- wurtzite aluminium nitride, substitutional Sb impurity at the N site (Sb_N), charge +2, spin 1, about Cs symmetry, nucleus: N with 4 Al at 1.85 to 1.92 Å, 3.15 Å from the atom with the most spin, mean of 2 alike: hybrid DFT (HSE06) smallest-magnitude principal value of the ¹⁴N hyperfine tensor 3.69 MHz, intermediate-magnitude principal value of the ¹⁴N hyperfine tensor 3.71 MHz, largest-magnitude principal value of the ¹⁴N hyperfine tensor 11.5 MHz, core spin-polarisation contribution to the ¹⁴N Fermi contact term -2.50 MHz